{"formula": "monoclinic La2Ga2TeSe3", "sg": "Pm, No. 6", "xc": "HSE", "formation energy per atom [eV/atom]": -1.5}
{"formula": "monoclinic Al2Ga2S5Se", "sg": "C2, No. 5", "xc": "SevenNet-l3i5 (machine-learned potential)", "formation energy per atom [eV/atom]": -0.7}
{"formula": "trigonal VWSe3Te", "sg": "P3m1, No. 156", "xc": "HSE06+D3(BJ)", "formation energy per atom [eV/atom]": -0.6}
{"formula": "tetragonal potassium thallium niobium selenide KTl2NbSe4", "sg": "I-42m, No. 121", "xc": "TPSS", "formation energy per atom [eV/atom]": -0.8}
{"formula": "rhombohedral Al5P2AsSb2", "sg": "R3m, No. 160", "xc": "r²SCAN", "formation energy per atom [eV/atom]": -0.5}
{"formula": "monoclinic bismuth aluminum telluride BiAlTe3", "sg": "P2_1/m, No. 11", "xc": "SCAN", "remark": "doubtful: it includes the strain energy of another functional's geometry", "formation energy per atom [eV/atom]": -0.2}
{"formula": "trigonal sodium lithium tantalum sulfide NaLiTa2S4", "sg": "P-3m1, No. 164", "xc": "LDA+SOC", "formation energy per atom [eV/atom]": -1.4}
{"formula": "trigonal VMoSSe3", "sg": "P3m1, No. 156", "xc": "rVV10", "formation energy per atom [eV/atom]": -0.7}